migration of O along a Σ3 [1-10](111) symmetric tilt grain boundary in fcc-Al was studied in DFT (PBEsol) (remark: the same calculation in r2SCAN missed its lab check), where its segregation energy from its most stable site in bulk Al (negative if bound) equals 0.00 eV.